At the PBEsol level, the (110) surface of CsCl-type SiRu [Pm-3m] (6.2 Å film) shows a work function φ of 4.98 eV. At the HSE06 level, a (001) film of yttrium monoarsenide (YAs) (~12 Å thick, outermost Y replaced by La) (remark: doubtful: the step to a band edge, which was taken from another method's bands, may not hold here) shows a work function φ of 3.34 eV. According to r²SCAN+SOC, the (001) face of monoclinic W2Mo5 [#12] (5.2 Å thick layer) has a work function φ of 3.70 eV. Experimentally, VSi2 (P6222) has a work function of 3.2 eV (298 K). According to LDA, the (001) face of orthorhombic vanadium disilicide (VSi2) [#70] (10.4 Å thick layer) has a work function φ of 4.42 eV.